HSE06 on r²SCAN geometries gives an O atom (bonded to 1 In and 2 Ga; 2.37 Å from the defect) at an O vacancy (charge 0; the missing O was bonded to 3 In and 1 Ga; nearest metals Ga at 1.4 Å, In at 1.9 Å, In at 2.2 Å, In at 2.6 Å and Ga at 3.4 Å) in InGaZnO4 in the amorphous state (remark: such values missed their lab check; a learned potential made the glass) a ¹⁷O quadrupole coupling C_Q (eQV_zz/h) of 6.43 MHz.
r²SCAN gives an O atom (bonded to 4 In; 2.35 Å from the defect) at interstitial H (charge -1; as H on metal; nearest metals In at 1.8 Å, In at 2.0 Å, Ga at 2.8 Å, In at 3.0 Å and Ga at 3.1 Å) in amorphous InGaO_x (In/Ga = 3/1) (remark: such values missed their lab check; a learned potential made the glass; usually not the lowest form at this charge; the sign means little, as η is near 1) a ¹⁷O quadrupole coupling C_Q (eQV_zz/h) of 3.06 MHz and a ηQ of 0.93.
r²SCAN gives an O atom (bonded to 1 In and 3 Zn at 1.94 to 2.13 Å) in amorphous oxide with a metal composition of In:Ga:Zn = 1:1:4 (defect-free, quenched sample 4) (remark: such values missed their lab check; a learned potential made the glass) a ¹⁷O quadrupole coupling C_Q (eQV_zz/h) of -3.26 MHz and a ηQ of 0.84.
HSE06 on r²SCAN geometries gives an O atom (bonded to 2 Ga and 1 Zn; 3.40 Å from the defect) at interstitial H (charge -1; as H on metal; nearest metals Zn at 1.8 Å, In at 1.9 Å, In at 2.8 Å, Zn at 3.1 Å and Ga at 3.3 Å) in amorphous oxide with a metal composition of In:Ga:Zn = 3:1:2 (remark: such values missed their lab check; a learned potential made the glass; usually not the lowest form at this charge) a ¹⁷O quadrupole coupling C_Q (eQV_zz/h) of 5.44 MHz.
HSE06 on r²SCAN geometries gives an O atom (bonded to 2 Ga and 1 Zn; 3.26 Å from the defect) at interstitial H (charge -1; as H on metal; nearest metals Zn at 1.7 Å, In at 1.8 Å, Ga at 2.8 Å, In at 3.2 Å and Zn at 3.2 Å) in amorphous oxide with a metal composition of In:Ga:Zn = 1:3:2 (remark: such values missed their lab check; a learned potential made the glass; the structure isn't a minimum in HSE06; usually not the lowest form at this charge) a ¹⁷O quadrupole coupling C_Q (eQV_zz/h) of 4.66 MHz.
r²SCAN gives an O atom (bonded to 2 In and 1 Zn; 2.66 Å from the defect) at interstitial H (charge -1; as H on metal; nearest metals Zn at 1.7 Å, In at 1.9 Å, Zn at 2.3 Å, Zn at 2.9 Å and Ga at 3.1 Å) in amorphous oxide with a metal composition of In:Ga:Zn = 1:1:2 (remark: such values missed their lab check; a learned potential made the glass; usually not the lowest form at this charge; includes a lasting rearrangement of the glass) a ¹⁷O quadrupole coupling C_Q (eQV_zz/h) of 4.46 MHz and a ηQ of 0.36.
HSE06 on r²SCAN geometries gives an O atom (bonded to 1 In and 3 Zn; to 1 In and 4 Zn without the defect; 3.22 Å from the defect) at an O vacancy (charge 0; the missing O was bonded to 2 In and 2 Zn; nearest metals In at 1.4 Å, Zn at 2.1 Å, In at 2.7 Å, Zn at 3.2 Å and Zn at 3.3 Å) in amorphous In-Zn oxide (In:Zn = 1:3) (remark: such values missed their lab check; a learned potential made the glass; includes a lasting rearrangement of the glass) a ¹⁷O quadrupole coupling C_Q (eQV_zz/h) of -1.42 MHz.
LAK on r²SCAN geometries predicts that an O atom (bonded to 1 In, 1 Ga and 1 Zn at 1.87 to 2.04 Å) in amorphous In-Ga-Zn oxide (In:Ga:Zn = 4:2:3) (defect-free, quenched sample 6) (remark: such values missed their lab check; a learned potential made the glass) has a ¹⁷O quadrupole coupling C_Q (eQV_zz/h) of 4.71 MHz.
LAK on r²SCAN geometries predicts that an O atom (bonded to 2 Ga and 1 Zn at 1.82 to 2.04 Å) in amorphous oxide with a metal composition of In:Ga:Zn = 2:2:1 (defect-free, quenched sample 4) (remark: such values missed their lab check; a learned potential made the glass) has a ¹⁷O quadrupole coupling C_Q (eQV_zz/h) of 5.70 MHz.
LAK on r²SCAN geometries predicts that an O atom (bonded to 2 In and 2 Zn; 3.54 Å from the defect) at interstitial H (charge -1; as a hydroxyl; nearest metals In at 2.6 Å, Zn at 2.7 Å, In at 2.7 Å, In at 2.7 Å and Zn at 2.8 Å) in amorphous In-Zn oxide (In:Zn = 2:1) (remark: such values missed their lab check; a learned potential made the glass; it may ionize in a larger cell; metals trap two of the electrons, and in HSE06 such forms are almost never as stable as charge +1; the sign means little, as η is near 1) has a ¹⁷O quadrupole coupling C_Q (eQV_zz/h) of 2.59 MHz.
HSE06 on r²SCAN geometries gives an O atom (bonded to 2 In and 1 Zn; 2.99 Å from the defect) at an O vacancy holding two H (charge 0; as two H on metals; the missing O was bonded to 1 Ga and 3 Zn; nearest metals Zn at 2.0 Å, Zn at 2.1 Å, Ga at 2.6 Å, Zn at 2.8 Å and Zn at 3.3 Å) in amorphous oxide with a metal composition of In:Ga:Zn = 1:3:6 (remark: such values missed their lab check; a learned potential made the glass) a ¹⁷O quadrupole coupling C_Q (eQV_zz/h) of 5.52 MHz.
HSE06 on r²SCAN geometries gives an O atom (bonded to 2 In and 1 Ga; 2.50 Å from the defect) at an O vacancy holding one H (charge +1; as H on metal; the missing O was bonded to 1 In and 2 Ga; nearest metals Ga at 1.8 Å, In at 2.0 Å, Ga at 2.7 Å, Zn at 3.2 Å and In at 3.3 Å) in amorphous In-Ga-Zn oxide (In:Ga:Zn = 2:1:1) (remark: such values missed their lab check; a learned potential made the glass; the sign means little, as η is near 1) a ¹⁷O quadrupole coupling C_Q (eQV_zz/h) of 5.12 MHz.